First-principles data

Formula	Symmetry	Case	Method	Remark	Result
TbMn4Au	#216	-	PET-OMat-S (machine-learned potential)	not the ground state	ΔEf 0.06 eV atom⁻¹
CaOF	#12	biaxial ε∥ = +2.4%, (001) plane	DFT (PBEsol)	-	volume 13.1 Å³ per atom